With RPBE//rev-vdW-DF2, we obtain for O2* on Rh(100) (remark: the same calculation in rev-vdW-DF2 missed its lab check on binding energies) a Gibbs adsorption energy within the harmonic approximation at 200 °C and 10 Pa of -0.07 eV, a Gibbs adsorption energy within the harmonic approximation at 300 °C and 10 Pa of 0.18 eV and a Gibbs adsorption energy within the harmonic approximation at 400 °C and 10 Pa of 0.42 eV.